According to r²SCAN+U, orthorhombic Ac2ZnNiO5 (Ima2) has a maximum local magnetic moment of 1.63 μ_B, a μ_0M_s of 0.00 T and an energy change from FM to the most stable non-FM ordering of -109 meV per magnetic atom.
According to DFT (r2SCAN), tetragonal PaNiAsN (P4/nmm) (remark: the magnetic order is undecided) has a maximum local magnetic moment of 0.30 μ_B, a μ_0M_s of 0.00 T, an absolute spin polarisation at the Fermi level of 0.0 % and an energy change from FM to the most stable non-FM ordering of -0.4 meV per magnetic atom.
At the DFT (PBE) level, trigonal IrF9 (P-3m1) shows a maximum local magnetic moment of 1.18 μ_B, a μ_0M_s of 0.00 T and an energy change from FM to the most stable non-FM ordering of -2 meV per magnetic atom.
At the r²SCAN+U level, triclinic CsCr2F6 (P-1) (remark: the magnetic order is undecided) shows a maximum local magnetic moment of 3.11 μ_B, a μ_0M_s of 0.32 T and an energy change from FM to the most stable non-FM ordering of -1 meV per magnetic atom.